First-principles data

r2SCAN+rVV10 gives Rb2Zn3SiAs4 in C222 a density of 4.85 g/cm³, an energy above competing phases of -4 meV/atom and a cohesive energy of 2.83 eV/atom.
r2SCAN+rVV10 gives orthorhombic cesium lanthanum silver sulfide CsLa2AgS4 in No. 63 a volume of 28.1 Å³ per atom.
Boltzmann equation in the hybrid HSE06 gives CuHg2InS4 in Pmn21 a share of the lattice thermal conductivity that is tunnelling between modes at 300 K by the Boltzmann equation in HSE06 of 8.06 %, a ratio of the best direction's lattice thermal conductivity to the worst's at 300 K by the Boltzmann equation in HSE06 of 1.46, a lattice thermal conductivity in its worst direction at 300 K by the Boltzmann equation in HSE06 of 1.31 W/(m K), a mean width of the phonons, as a share of their frequency, at 300 K by the Boltzmann equation in HSE06 of 3.82 % and a mean lattice thermal conductivity in HSE06 at 300 K of 1.55 W/(m K).
r2SCAN+rVV10 predicts that LaAs2 in P21/c has a density of 6.37 g/cm³, an energy above competing phases of -30 meV/atom and a cohesive energy of 4.70 eV/atom. Experimentally, LaAs2 (high-temperature LaAs2 type (above 750 C), C2/c) has a density of 6.389 g/cm³ (B2/b setting, gamma = 135.16 deg, X-ray diffraction).
r2SCAN meta-GGA predicts that orthorhombic intermetallic CuGa3 in No. 71 has a spread of the superconducting gap over the Fermi surface in r2SCAN of 41 %, a coherence length without defects in r2SCAN of 424 nm, a London penetration depth without defects in r2SCAN of 34 nm, a product of λ and the phonons' mean square energy in r2SCAN of 130 meV² and a logarithmic mean energy of the phonons that couple in r2SCAN of 11.4 meV.
r2SCAN meta-GGA predicts that the (112) surface of orthorhombic intermetallic WMo in No. 65 has a surface energy of 3.50 J/m².
r2SCAN with the gap of HSE06, with independent particles predicts that wolframite-type magnesium tungstate has a film's extinction coefficient k at 365 nm of 0.00 and a film's refractive index n at 365 nm of 2.24.
anisotropic Eliashberg theory in r2SCAN predicts that orthorhombic ruthenium aluminum silicide Ru3AlSi2 in No. 51 has a superconducting temperature by anisotropic Eliashberg theory in r2SCAN of 0.0 K.
r2SCAN meta-GGA predicts that hexagonal iron niobium sulfide FeNb3S6 in No. 182 has a density of 4.90 g/cm³, an energy above competing phases of -21 meV/atom, a cohesive energy of 5.37 eV/atom and a states at Fermi level of 0.48 per eV per atom. Experiment gives FeNb3S6 (P6322) a density of 4.98 g/cm³ (edgarite).
r2SCAN meta-GGA gives monoclinic La3SbN2 in No. 11 a net magnetic moment of 0.00 μB per atom.
r2SCAN meta-GGA gives tetragonal lithium yttrium aluminum oxide LiY2AlO in No. 123 a density of 4.07 g/cm³, an energy above competing phases of -8 meV/atom, a cohesive energy of 4.75 eV/atom and a states at Fermi level of 0.16 per eV per atom.
r2SCAN meta-GGA gives hexagonal potassium tantalum sulfide KTa3S6 in No. 189 a resistivity times mean free path of 29.0 10⁻¹⁶ Ω m², a resistivity times mean free path, along the best axis of 19.4 10⁻¹⁶ Ω m² and a spin polarisation of the current, negative for the minority spin of -3 %.
r2SCANh predicts that monoclinic Bi2Te4O11 in No. 15 has a calculated band gap of 4.08 eV.
r2SCAN meta-GGA predicts that tetragonal intermetallic ScZr2Bi in No. 131 has a bulk modulus of 88 GPa.
r2SCAN, with independent particles predicts that monoclinic scandium sulfide Sc5S7 in No. 12 has a film's extinction coefficient k at 365 nm of 1.25 and a film's refractive index n at 365 nm of 3.51.
HSE06 hybrid DFT predicts that orthorhombic ZnAlSbTe in No. 31 has a formation energy of -0.44 eV per atom.
r2SCAN meta-GGA predicts that the (101) surface of chalcopyrite lithium indium diselenide has a surface energy of 0.48 J/m².
DFT (PBEsol) predicts that hexagonal magnesium nickel silicide MgNi3Si2 in No. 194 has a bulk modulus of 139 GPa.
r2SCAN+rVV10 gives Rb2Zn3SiP4 in Ibam a net magnetic moment of 0.00 μB per atom.
r2SCAN with spin-orbit coupling gives orthorhombic bismuth nickel telluride BiNiTe in No. 31 a mean spin splitting at the Fermi level in r2SCAN of 88 meV.
r2SCAN meta-GGA gives orthorhombic yttrium scandium nitride YSc2N3 in No. 71 a density of 4.89 g/cm³, an energy above competing phases of 63 meV/atom and a cohesive energy of 6.46 eV/atom.
HSE06 hybrid DFT gives Mg4CdTe5 in I-4 a calculated least direct gap of 2.95 eV.
r2SCAN meta-GGA predicts that tetragonal Ag2ZnSiTe4 in No. 82 has an electron-phonon coupling λ with 0.1 holes per atom in r2SCAN of 0.43, a logarithmic mean energy of the phonons that couple with 0.1 holes per atom in r2SCAN of 7.7 meV, a superconducting temperature by anisotropic theory with 0.1 holes per atom in r2SCAN of 0.5 K and a superconducting temperature with 0.1 holes per atom in r2SCAN of 0.4 K.
r2SCAN meta-GGA predicts that tetragonal intermetallic Ta3Ga2 in No. 127 has a volume of 16.4 Å³ per atom.